Simulation summary

- Ni6Pd2Ge7Si in Pm, (001) biaxial strain, ε = +0.5%: SevenNet-0 (machine-learned potential) energy relative to the unstrained cell 0.275 meV/atom, mean in-plane stress, positive in tension 0.608 GPa
- LiHV2O6 in R3: DFT (PBE) (remark: doubtful) electron effective mass 2.21 m_e